Computed values

## Al3Ga2N5 (space group R3m, rhombohedral)
PBEsol results
formation energy: -1.14 eV/atom

## NiSiTa (space group F-43m, cubic)
PET-OMat-S (machine-learned potential) results
formation energy: -0.33 eV/atom

## monoclinic calcium carbide-II
LDA results
remark: doubtful: it includes the strain energy of another functional's geometry
formation energy: 0.11 eV/atom
experiment: CaC2 (α): formation enthalpy -62.8 kJ/mol, or -0.217 eV/atom (298 K)

## BaO9Sr2Zr3 (space group P4/mmm, tetragonal)
PBE results
remark: doubtful: it includes the strain energy of another functional's geometry
formation energy: -3.25 eV/atom

## Hf3S8Sn, two-dimensional (2D) nanosheet
SevenNet-l3i5 (machine-learned potential) results
formation energy: -1.27 eV/atom

## tantalum phosphide (space group P-6m2, hexagonal)
SCAN results
formation energy: -0.96 eV/atom

## PtSe4W (space group P3m1, trigonal)
PET-OMat-S (machine-learned potential) results
remark: doubtful: it includes the strain energy of another functional's geometry
formation energy: -0.27 eV/atom

## InN4Sc2Y (space group P2/m, monoclinic)
PET-OMat-S (machine-learned potential) results
formation energy: -1.33 eV/atom

## HfS6Zr2 (space group P-3m1, trigonal)
r2SCAN results
remark: doubtful: it includes the strain energy of another functional's geometry
formation energy: -1.81 eV/atom

## BaPbP (space group P-6m2)
PBE results
formation energy: -0.54 eV/atom

## barium aluminum tantalate (space group Fm-3m, cubic)
r2SCAN results
formation energy: -3.34 eV/atom

## Mg2HgPAs (space group P3m1)
PBE results
formation energy: -0.33 eV/atom

## NbO6Sr2Ti (space group P4/mmm, tetragonal)
SevenNet-0 (machine-learned potential) results
formation energy: -2.99 eV/atom

## rhombohedral lanthanum aluminate (space group R-3c, rhombohedral)
PBE results
formation energy: -3.27 eV/atom
experiment: formation enthalpy -3588 kJ/mol for La2Al2O6 (298 K)

## AlLiLu4Te8 (space group F-43m, cubic)
PBEsol results
formation energy: -1.07 eV/atom

## HfSi2Zr (space group Cmmm, orthorhombic)
PBE results
formation energy: -0.51 eV/atom

## Zr3V2S2Se8 (space group P3m1)
optB88-vdW results
remark: doubtful: it includes the strain energy of another functional's geometry
formation energy: -1.13 eV/atom

## C2Mo3N4Zr3 (space group P3m1, trigonal)
LDA results
formation energy: -0.92 eV/atom

## Na2AlBZrO6 (space group R3m)
PBEsol results
formation energy: -2.56 eV/atom

## BIn2N4Sc (space group P3m1, trigonal)
MACE-MPA-0 (machine-learned potential) results
formation energy: -0.26 eV/atom

## Ag3In (space group P-6m2)
PET-OMAD-S (machine-learned potential) results
formation energy: 0.04 eV/atom

## C3Ta5 (space group P63/mcm, hexagonal)
PBEsol results
formation energy: 0.04 eV/atom

## CdGeTe2 (space group I4/mcm, tetragonal)
SevenNet-0 (machine-learned potential) results
remark: doubtful: it includes the strain energy of another functional's geometry
formation energy: -0.07 eV/atom

## IrPdSi (space group P-62m, hexagonal)
PBEsol results
formation energy: -0.57 eV/atom